* rhombohedral AuIn₄Sb (space group #166), (112̄0) slab, 6.9 Å thin film: HSE12s theoretical band gap 0.0 eV